Calculated properties

[HSE06 ΔSCF on r2SCAN+rVV10 geometries] hydroxylated monoclinic HfO2(-111) slab carrying 2.3 terminal OH groups, 2.3 bridging OH groups and 2.3 H2O molecules per square nanometer of surface, surface Hf atom (bonded to 6 O, and to O of the adsorbate; 2.0 Å below the adsorbate-free surface's top heavy atom) beside intact adsorbed Mo(CO)6, coverage 0.76 × 10¹⁴ cm⁻² (remark: its lab check passed, but had no case like this; its calibration, in a metal, may not carry over; less sure for a transition metal in a compound): Hf 4f7/2 BE (vs. E_vac of the adsorbate-free surface, one-point calibration to experiment) = 21.17 eV
[PBEsol ΔSCF on r2SCAN+rVV10 geometries] β-Si3N4 (0001) with surface densities of 6.0 nm⁻² for OH and 6.0 nm⁻² for NH, Hf atom (in C11H24HfN3; bonded to 3 N and 5 C, and to O of the surface) of reacted HfCp(NMe2)3 (turned into C11H24HfN3 (with H from the slab, on O)), coverage 0.67 × 10¹⁴ cm⁻² (remark: its lab check passed, but had no case like this; the surface is metastable, as it has a lower form; its calibration, in a metal, may not carry over; other products may be lower; less sure for a transition metal in a compound): Hf 4f7/2 BE (vs. E_vac of the adsorbate-free surface, one-point calibration to experiment) = 20.81 eV
[RPBE ΔSCF on r2SCAN+rVV10 geometries] bare Ru(0001), Hf atom (bonded to H, 6 C and 2 Cl, and to 3 Ru of the surface) of intact adsorbed HfCp2Cl2, coverage 0.99 per nm² (remark: its lab check passed, but had no case like this; partly dissociated, with a bond stretched by over 18%; its calibration, in a metal, may not carry over; less sure for a transition metal in a compound): binding energy of the Hf 4f7/2 photoemission line (zero at the Fermi level, calibrated using one measured line) = 15.40 eV
[RPBE ΔSCF on r2SCAN+rVV10 geometries] TiN(111) slab capped by a complete layer of NH in place of the next N plane, Hf atom (bonded to 4 F, and to 3 N of the surface) of intact adsorbed HfF4, coverage 1.08 × 10¹⁴ cm⁻² (remark: its lab check passed, but had no case like this; an idealized termination; its calibration, in a metal, may not carry over; less sure for a transition metal in a compound): binding energy of the Hf 4f7/2 photoemission line (zero at the Fermi level, calibrated using one measured line) = 16.10 eV